DFT results

hexagonal TiNbSi in P-62m
functional: DFT (PBEsol)
density of states within about 0.2 eV of the Fermi level: 0.827 states/eV per atom
shear modulus (Hill average): 94.22 GPa
Young's modulus (Hill average): 240.8 GPa
elastic constant C11: 303.3 GPa
elastic constant C12: 117.3 GPa
elastic constant C13: 131.5 GPa

orthorhombic KCNS, V_{K}^0 center, supercell of 32 atoms
functional: DFT (r2SCAN)
net spin moment of the cell: 0.997 μB
largest spin moment on one atom: 0.071 μB